With PBE, we obtain for ordered Zr0.5Ti0.5S2 (I-4m2, No. 119) (biaxially strained by +2% in the (110) plane) (remark: doubtful) a DOS near E_F (about ±0.2 eV) of 0.082 states/eV per atom.

With PET-OMat-S (machine-learned potential), we obtain for La3AlB (Pm-3m) a VRH shear modulus G of 16.51 GPa, a polycrystalline Young's modulus (Hill) of 44.15 GPa, a second-order elastic constant C11 of 65.90 GPa, a second-order elastic constant C12 of 34.63 GPa and a second-order elastic constant C44 of 17.13 GPa.